Computed values

Q: What does DFT (r2SCAN) give for MnAuSe4 in P2/m?
A: The calculated energy gap including spin-orbit interaction is 0.00 eV.

Q: What does DFT (r2SCAN) give for SmRh$_{2}$Si$_{2}$ in No. 139?
A: The V/N is 17 Å3/atom.

Q: What does DFT (r2SCAN) give for Zr2Pd2InBi in I-42d?
A: The r2SCAN gap without SOC is 0.50 eV.

Q: What does r2SCAN+rVV10 give for PtCs2Cl3F in Amm2, #38?
A: The hole effective mass along a is 6.7 m₀.

Q: What does hybrid DFT (HSE06) give for BaGa(PO$_{4}$)$_{2}$ in No. 12?
A: The calculated band gap in one spin channel is 7.06 eV.

Task: estimate the DFT (r2SCAN) result for MnFe$_{2}$Se$_{4}$ in No. 12.
Answer: Mn 3d partial density of states at the Fermi level per eV per Mn atom 0.025, Fe 3d partial density of states at the Fermi level per eV per Fe atom 0.24 and Se 4p partial density of states at the Fermi level per eV per Se atom 0.054

Q: What does DFT (r2SCAN) give for Ca$_{3}$Pt$_{2}$Zn$_{2}$As$_{4}$ in No. 164?
A: The ρλ figure of merit along the worst transport axis is 889 ×10⁻¹⁶ Ω m².

Task: estimate the r2SCAN+rVV10 result for C28H18Eu2N4O16S2 in P-1.
Answer: current spin polarization 78 %